DFT results

Formula  Space group  System  Theory  Remark  Result
Mn3C2  R-3c  -  PBEsol  -  magnetic moment 1.0 μB per atom
SnSi4  I-4m2, tetragonal  neutral silicon antisite on the tin site (Si_Sn), supercell size: 30 atoms, chemical potential limit: Sn-rich  HSE06  doubtful: it includes the strain energy of another functional's geometry  formation energy -0.5 eV
CoPtNi6  P-6m2, hexagonal  -  r²SCAN  -  lattice constant a 5.035 Å; lattice constant c 4.107 Å
Sb3AsSe6  P2_1/m, monoclinic  freestanding sheet, 2-layer slab  HSE06+D3  -  electron affinity 4.4 eV